CdPbAs2 in P-4m2 / DFT (PBEsol) / elastic Debye temperature: 176.4 K